Simulation summary

According to vdW-DF2, HSi(NMe2)3 on the clean Pd(111) surface (coverage 0.95 per nm², reacted: split into SiC6H18N3 (on Pd) and H (on Pd), 1 Si-H bond opened) (remark: the same calculation in r2SCAN+rVV10 missed its lab check; other products may be lower) has a reactive adsorption energy from the gas (negative if exothermic) of -1.37 eV. At the RPBE-D3//r2SCAN+rVV10 level, CF2 adsorbed on hydroxylated α-quartz SiO2(10-10) (7.6 vicinal SiOH nm⁻²) (coverage 0.76 per nm², reacted: CHOF2 (with OH from the surface, on Si)) (remark: the same calculation in r2SCAN+rVV10 missed its lab check; other products may be lower) shows a reactive adsorption energy from the gas (negative if exothermic) of -0.90 eV. According to r2SCAN+rVV10, SiHCl3 adsorbate on the clean (111) surface of aluminum (coverage 0.91 per nm², reacted: split into SiHCl2 (on Al) and Cl (on Al), 1 Si-Cl bond opened) (remark: this method missed its lab check; other products may be lower) has a reactive adsorption energy from the gas (negative if exothermic) of -0.88 eV. According to rev-vdW-DF2//r2SCAN+rVV10, acetic acid adsorbed on GaN(0001), with H on three in four of the top Ga atoms (coverage 0.95 per nm², reacted: C2H5O2 (with H from the surface, on Ga)) (remark: not checked against measurements; the slab has an unscreened polarization field; other products may be lower) has a reactive adsorption energy from the gas (negative if exothermic) of -1.61 eV. According to rev-vdW-DF2//r2SCAN+rVV10, benzotriazole adsorbed on bare monoclinic HfO2(-111) (coverage 0.76 per nm², reacted: split into C6H4N3 (on Hf) and H (on O), 1 N-H bond opened) (remark: other products may be lower) has a reactive adsorption energy from the gas (negative if exothermic) of -2.24 eV. According to RPBE-D3//r2SCAN+rVV10, HBr adsorbed on a fluorinated hexagonal La2O3(0001) surface carrying 15.0 F atoms per nm² (coverage 0.83 per nm², reacted: split into Br (on La) and H (on F), 1 Br-H bond opened) (remark: not checked against measurements; one of several forms of this termination; the surface is metastable, as it has a lower form; other products may be lower) has a reactive adsorption energy from the gas (negative if exothermic) of -0.40 eV. According to rev-vdW-DF2, BCl3/RuO2(110), clean surface (coverage 0.85 per nm², reacted: split into BCl2 (on O and Ru) and Cl (on Ru), 1 B-Cl bond opened) (remark: the same calculation in r2SCAN+rVV10 missed its lab check; other products may be lower) has a reactive adsorption energy from the gas (negative if exothermic) of -2.85 eV. At the ωB97M-V//r2SCAN+rVV10 level, N* on fluorinated rutile GeO2(110) (terminal F: 5.6 nm⁻², bridging F: 5.6 nm⁻²) (coverage 0.93 per nm², reacted: NF (with F from the surface, on Ge)) (remark: not checked against measurements; depends on the slab's thickness; other products may be lower) shows a reactive adsorption energy from the gas (negative if exothermic) of -0.22 eV. According to rev-vdW-DF2, NF3 adsorbate on the clean (100) surface of copper (coverage 0.99 per nm², reacted: split into NF (on Cu) and 2 × F (on Cu), 2 F-N bonds opened) (remark: the same calculation in r2SCAN+rVV10 missed its lab check; other products may be lower) has a reactive adsorption energy from the gas (negative if exothermic) of -4.95 eV. According to rev-vdW-DF2//r2SCAN+rVV10, H2O2 adsorbed on Si(110), with one H on each top Si atom (coverage 0.80 per nm², reacted: split into 2 × OH (on Si), 1 O-O bond opened) (remark: not checked against measurements; other products may be lower) has a reactive adsorption energy from the gas (negative if exothermic) of -4.18 eV. According to r2SCAN+rVV10, SiH2Cl2/IrO2(110), clean surface (coverage 0.83 per nm², reacted: split into SiHCl (on Ir and O), H (on O) and Cl (on Ir), 1 Si-H and 1 Si-Cl bonds opened) (remark: this method missed its lab check; the thin slab distorts; other products may be lower) has a reactive adsorption energy from the gas (negative if exothermic) of -4.97 eV. According to r2SCAN+rVV10, MoCl5 adsorbed on hydroxylated β-Ga2O3(010), with 5.8 terminal OH and 5.8 bridging OH per nm² (coverage 0.73 per nm², reacted: MoOCl5 (with O from the surface, on Ga)) (remark: not checked against measurements; other products may be lower) has a reactive adsorption energy from the gas (negative if exothermic) of -2.67 eV.